## hexagonal ZrNiP [P-6m2, #187]
r2SCAN results
basal-plane ρλ: 12.06 10⁻¹⁶ Ω m²
ρλ figure of merit for c-axis transport: 10.43 10⁻¹⁶ Ω m²

## triclinic Gd3CuO6 [P-1, #2]
PBEsol results
lattice parameter a: 3.663 Å
b-axis lattice constant: 5.423 Å
c: 6.773 Å
ρ_calc: 7.992 g/cm3
mean distance to the closest neighbouring atom: 2.043 Å

## tetragonal Ca2AgY [P4mm, #99]
HSE06 results
mean density of states in a window of roughly ±0.2 eV centred on EF: 0.956 states/eV per atom
mean carrier speed at the Fermi energy: 3.005 10⁵ m/s

## trigonal W2SSe3 [P-3m1, #164]
r2SCAN results
remark: doubtful: it includes the strain energy of another functional's geometry
formation energy per atom: -0.4 eV per atom

## NiRhF6 [R-3], -2.4% biaxial strain in the (0001) plane
sX-LDA results
net spin moment: 0.4 μ_B/atom

## PtS-type PtO
PET-OMAD-S (machine-learned potential) results
G_VRH: 39.56 GPa
Young's modulus (Voigt–Reuss–Hill average): 111.4 GPa
C11: 246.7 GPa
C12: 134.5 GPa
C13: 199.0 GPa
C33: 348.6 GPa

## cubic Ba2ZrGeO6 [Fm-3m, #225]
r²SCAN+rVV10 results
formation energy per atom: -3.1 eV per atom

## rhombohedral BaCa2Ta2O8 [R3m, #160]
PBEsol results
conduction-band effective mass: 0.45 m0

## orthorhombic Ba4P2O [Cmce, #64], +1% (001) biaxial strain
optB88-vdW results
volume per atom: 32 Å^3/atom

## CrMo2Ru6Si3 [Immm]
SevenNet-0 (machine-learned potential) results
remark: without LO-TO splitting
highest Γ-point phonon frequency: 241 cm-1

## tetragonal Mg4ZnGa [P4/mmm, #123]
r2SCAN results
formation energy per atom: -0.1 eV per atom

## tetragonal Zn2SnGeP4 [I-4, #82]
r2SCAN results
remark: without LO-TO splitting
highest Γ-point phonon frequency: 375 cm-1

## tetragonal Zr2Co [I4/mmm, #139]
LDA results
remark: without LO-TO splitting
highest Γ-point phonon frequency: 227 cm-1

## monoclinic In2GeBr2I2 [C2/m, #12]
r2SCAN results
remark: doubtful: it relaxed to a cell whose proportions differ from the given one's by over 8%
lowest optical phonon frequency at Γ (imaginary shown as negative): -87.83 cm-1
mean electronic dielectric constant ε∞: 6.980
directionally averaged long-wavelength refractive index: 2.642

## tetragonal Y3Ir2Zn [P4/mmm, #123]
r2SCAN results
remark: doubtful
mean density of states in a window of roughly ±0.2 eV centred on EF: 0.524 states/eV per atom

## cubic YPd2In [Fm-3m, #225]
HISS results
volume per atom: 19 Å^3/atom

## Zr2WTi3 [R-3m]
rev-vdW-DF2 results
calculated bandgap: 0.0 eV

## Zn4TeSe3 [P-43m]
PBEsol results
formation energy per atom: -0.6 eV per atom

## rhombohedral Ge5SSe2Te2 [R3m, #160], biaxially strained by +2% in the (0001) plane, cell otherwise fixed
r2SCAN results
mean distance to the closest neighbouring atom: 2.707 Å
distance from tellurium to the closest atom in its first coordination shell: 2.792 Å
maximum first-shell bond length around tellurium: 3.339 Å

## rhombohedral Cd2Zn5Te7 [R3m, #160]
Stillinger-Weber (force field) results
volume per atom: 30 Å^3/atom

## orthorhombic CaAg4P2 [Cmmm, #65], biaxially strained by +1.6% in the (001) plane, cell otherwise fixed
PET-MAD-S 1.6 (machine-learned potential) results
lowest optical phonon frequency at Γ (imaginary shown as negative): 60.03 cm-1

## monoclinic PbSiC [Cm, #8]
r2SCAN results
lowest optical phonon frequency at Γ (imaginary shown as negative): -50.18 cm-1

## monoclinic CaCu2Sn2 [C2/m, #12]
MACE-MPA-0 (machine-learned potential) results
volume per atom: 22 Å^3/atom

## rhombohedral Ag2ZrCl6 [R-3, #148]
HSE06+D3(BJ) results
Debye temperature derived from elastic moduli: 150.7 K